Ga3AlN3P (Cm), -3% [001] uniaxial strain | DFT-PBEsol | volume per atom 13 Å3/atom
B1 MgO, under biaxial strain of -0.8% in the (001) plane | DFT-PBE | lowest optical phonon frequency at Γ (imaginary shown as negative) 352.0 cm-1 | mean clamped-ion dielectric constant 3.150 | n_avg (long-wavelength limit, mean over directions) 1.775 | refractive index difference n_e − n_o 0.009 [experiment: unstrained MgO (Fm-3m): refractive index 1.736 (visible spectrum); unstrained MgO (cubic, Fm-3m): electronic permittivity 2.964]
lithium titanium tungsten oxide LiTiWO5 (Amm2) | DFT (r2SCAN) | calculated band gap 0.0 eV
chromium tin oxide Cr3SnO8 (C2/m), P = 3 GPa | MACE-MPA-0 (machine-learned potential) | volume per atom 11 Å3/atom
cadmium tin sulfide CdSnS2 (P3m1) | HSE06@PBE | calculated lowest direct bandgap 1.768 eV
ordered SrZr0.5Hf0.5O3 (P4/mmm), P = 8 GPa | MACE-MPA-0 (machine-learned potential) | volume per atom 14 Å3/atom
Rb2NaAgTi2O6 (C2), shear strain of +2.25% between the [001] and [010] directions | DFT-PBEsol (remark: doubtful: the differences between the cells may be largely numerical noise or rounding) | average electron effective mass 0.91 mₑ
ordered Sc0.5Al0.5N (Cm) | LAK | reciprocal of the direction-averaged inverse hole effective mass 1.283 mₑ
Sr2Ag2AsBi (P-6m2) | DFT-PBEsol | volume per atom 27 Å3/atom
ordered Mg0.5Zn0.5SnO3 (R3), under biaxial strain of -0.75% in the (0001) plane | DFT-PBE | reciprocal of the direction-averaged inverse hole effective mass 2.067 mₑ
Nd6RuFe6In16 (I4/mmm) | DFT-PBE | formation energy per atom -0.1 eV atom⁻¹
Ge2Ga2Te5 (P-3m1) | DFT (LDA) | D(E) averaged from about 0.2 eV below to about 0.2 eV above E_F 0.355 states/eV per atom | elastic constant C11 61.14 GPa | elastic constant C12 51.19 GPa | elastic constant C13 29.87 GPa | elastic constant C33 48.01 GPa | elastic constant C44 -1.73 GPa
ordered Hg2SnS2.5Te0.5 (P3m1), P = 2 GPa | DFT (r2SCAN) | a 4.012 Å | c lattice constant 19.35 Å | density ρ 8.176 g/cm3 | average nearest-neighbor distance ⟨d_NN⟩ 2.786 Å | minimum first-shell distance around Sn 2.781 Å | maximum first-shell bond length around tin 2.995 Å
Ta-Cu compound TaCu (P-6m2) | EAM (force field) | volume per atom 14 Å3/atom
titanium silicide TiSi (Cmmm) | optB88-vdW | D(E) averaged from about 0.2 eV below to about 0.2 eV above E_F 0.588 states/eV per atom | avg. Fermi velocity v_F 4.303 10⁵ m/s
alpha-GeTe (R3m), under biaxial strain of +0.75% in the (0001) plane | DFT (LDA) | E(ε) − E(0) 0.854 meV/atom | average in-plane normal stress (+ tensile, − compressive) 0.810 GPa
KNaZn2F6 (Fm-3m), at 12 GPa | WC | calculated band gap 3.6 eV
InBN2 (P3m1) | GW (G0W0 from PBE) | calculated band gap 1.6 eV
potassium hafnium fluoride K2HfF6 (C2/c), under biaxial strain of -1% in the (001) plane | DFT-PBEsol | volume per atom 14 Å3/atom
NaGaSeTe (P4/mmm) | DFT-PBE | D(E) averaged from about 0.2 eV below to about 0.2 eV above E_F 0.710 states/eV per atom | avg. Fermi velocity v_F 2.862 10⁵ m/s
SiO2 (P6222), under biaxial strain of -1.5% in the (11-20) plane | DFT-PBEsol | E(ε) − E(0) 4.455 meV/atom | average in-plane normal stress (+ tensile, − compressive) -3.065 GPa
Y3Si6N11 (P4bm), under biaxial strain of -1.5% in the (110) plane | DFT-PBEsol | a 9.841 Å | c lattice constant 4.774 Å | density ρ 4.234 g/cm3 | average nearest-neighbor distance ⟨d_NN⟩ 1.805 Å | minimum first-shell distance around Si 1.657 Å | maximum first-shell bond length around silicon 1.742 Å
AlGe2TaO6 (Fm-3m) | mBJ | reciprocal of the direction-averaged inverse hole effective mass 0.497 mₑ
yttrium scandium indium nitride Y3Sc2InN6 (P2/m) | DFT (r2SCAN) | average electron effective mass 0.31 mₑ